Calculated properties

Within optB86b-vdW, a bilayer of GaSe-type Ga2SSe (S-Ga-Ga-Se from the bottom) on ZrS2 sliding from AbC AbbA to AbC BccB stacking (sites lettered from the bottom, anions in capitals, strained to a common lattice) (remark: not checked against measurements) is found to have a unit cell length a of 3.669 Å, a change in the electrostatic potential offset (upper vacuum plateau minus lower) of -11.6 mV and a half the magnitude of the change in 2D out-of-plane polarization on switching of 0.051 pC/m.
Within rev-vdW-DF2, a bilayer of BiTeBr (Br-Bi-Te from the bottom) on BiTeBr (Te-Bi-Br from the bottom) sliding from AbC AbC to AbC BcA stacking (sites lettered from the bottom, anions in capitals) (remark: not checked against measurements) is found to have a lattice constant a (taken from the isolated layer and kept fixed) of 4.279 Å.
Within rev-vdW-DF2, a 4-layer stack of WSi2N4 in AbBcBbA CaAbAaC AbBcBbA BcCaCcB stacking (sites lettered from the bottom, anions in capitals) (remark: not checked against measurements) is found to have a lattice constant a (taken from the isolated layer and kept fixed) of 2.909 Å, an electrostatic potential step Δφ across the slab (vacuum above minus below) of 139.8 mV and an out-of-plane dipole moment per unit area P_2D (positive upward) of 1.238 pC/m.
Within optB86b-vdW, a 5-layer stack of H-MoTe2 in AbA CaC BcB CaC AbA stacking (sites lettered from the bottom, anions in capitals) (remark: not checked against measurements) is found to have a lattice constant a (taken from the isolated layer and kept fixed) of 3.518 Å, an electrostatic potential step Δφ across the slab (vacuum above minus below) of 0.0 mV and an out-of-plane dipole moment per unit area P_2D (positive upward) of 0.000 pC/m.
Within rev-vdW-DF2, a bilayer of MoSiGeN4 (N-Ge-N-Mo-N-Si-N from the bottom) on MoSiGeN4 (N-Si-N-Mo-N-Ge-N from the bottom) sliding from AbBcBbA BaAcAaB to AbBcBbA CbBaBbC stacking (sites lettered from the bottom, anions in capitals) (remark: not checked against measurements) is found to have a lattice constant a (taken from the isolated layer and kept fixed) of 2.955 Å and a peak interlayer shear stress (out of AbBcBbA BaAcAaB stacking) of 904 MPa.
Within DFT (PBEsol), monolayer Al2SeTe2 in the α-In2Se3 structure with atomic sequence Te–Al–Se–Al–Te from bottom to top (relaxed from a polar start, fourfold metal below and sixfold above) (remark: not checked against measurements) is found to have a unit cell length a of 3.993 Å, a thickness between the outermost atomic planes of 6.51 Å, an out-of-plane offset of the central anion from the metals' mean height, positive upward of 0.419 Å, an out-of-plane dipole moment per unit area P_2D (positive upward) of -12.62 pC/m and a V(top vacuum) − V(bottom vacuum) of -1.425 V.
a bilayer of GaSe-type Ga2SSe (S-Ga-Ga-Se from the bottom) on PtSe2 sliding from AbC AbbA to AbC BccB stacking (sites lettered from the bottom, anions in capitals, strained to a common lattice) was studied in r2SCAN+rVV10 (remark: not checked against measurements), where its unit cell length a equals 3.675 Å, its equi-biaxial in-plane strain ε_∥ in PtSe2 equals -0.32 %, its biaxial strain of the GaSe-type Ga2SSe (S-Ga-Ga-Se from the bottom) layer equals 0.31 %, its magnitude of the electrostatic potential step across a lone GaSe-type Ga2SSe layer on this lattice equals 0.214 V, its change in the electrostatic potential offset (upper vacuum plateau minus lower) equals -74.7 mV and its half the magnitude of the change in 2D out-of-plane polarization on switching equals 0.331 pC/m.
Within DFT-LDA, bilayer AlTe (GaSe-type, parallel) under interlayer sliding AbbA BccB → AbbA CaaC (sites lettered from the bottom, anions in capitals) (remark: not checked against measurements) is found to have a lattice constant a (taken from the isolated layer and kept fixed) of 4.025 Å, a change in the electrostatic potential offset (upper vacuum plateau minus lower) of 57.7 mV, a half the magnitude of the change in 2D out-of-plane polarization on switching of 0.255 pC/m, a sliding activation barrier E_a of 18.89 meV per unit cell, an interlayer slip barrier per unit interface area of 1.346 meV Å⁻² and a maximum lateral force per unit area during interlayer sliding of 296 MPa.